Calculated properties

Crystal & Space group & System & Functional & Remark & Magnetic moment [μ_B/atom] & observed \\
\hline
MnFePtNi & Imm2 & - & HSE06 hybrid DFT & doubtful: it relaxed to a cell whose proportions differ from the given one's by over 8% & 0.00 & - \\
CuCo2Sn2 & Pmma & +0.8% biaxial strain in the (100) plane & optB88-vdW & - & 0.10 & - \\
Mn5Pt4Au & P4/mmm & - & DFT-LDA & not the ground state & 2.13 & - \\
Mn3Fe3Co2Ni2 & P4mm & -2.25% biaxial strain in the (001) plane & DFT (PBEsol) & doubtful & 0.67 & - \\
Pt4Ni & I4/mmm & - & DFT (PBEsol) & doubtful & 0.25 & - \\
MnCoSn2 & P6/mmm & spins parallel & v2-sregTM & - & 0.50 & - \\
Pb2CoPO6 & Fm-3m & - & vdW-DF2 & - & 0.40 & - \\
L12 TiCo3 & Pm-3m & +1.5% uniaxial strain along [111], other dimensions held & r2SCAN meta-GGA & doubtful & 0.70 & - \\
Fe4PtPdNi2 & Cmmm & - & DFT (PBEsol) & - & 1.60 & - \\
SmB5C & P4mm & -0.5% biaxial strain in the (001) plane & DFT (PBEsol) & - & 0.84 & - \\
MnRu4Pb3 & I4/mmm & +1.6% biaxial strain in the (001) plane & AM05 & - & 0.00 & - \\
NpN & P63mc & - & r2SCAN meta-GGA & - & 1.99 & NpN (NaCl type, Fm-3m): saturation moment per atom 0.7 μB (extrapolated to 0 K) \\